Simulation summary

Q: What does rev-vdW-DF2 give for Mo on one Ti site 4.2 Å below the TiN(100) surface?
A: The d$_{min}$(Mo–Ti) is 2.92 Å.